Simulation summary

a-InGaZnO4 at a low density of 4.75 g/cm³, Ga atom (bonded to 4 O at 1.83 to 1.85 Å), defect-free, melt-quenched sample 2 by DFT-r2SCAN (remark: such values missed their lab check; a learned potential made the glass) → NQCC C_Q for Ga-71 -11.3 MHz, asymmetry ηQ of the quadrupole coupling tensor 0.79